{"formula": "1T-TiTe2", "case": "atomically thin sheet, 1L", "xc": "r²SCAN+D3(BJ)-ATM", "ΔEf [eV per atom]": -0.75}
{"formula": "TaN", "sg": "P-62m", "xc": "GGA-PBE", "remark": "doubtful: it includes the strain energy of another functional's geometry", "ΔEf [eV per atom]": -1.36, "experiment": "TaN (phase not stated): formation enthalpy = -1.26 eV/atom (298 K)"}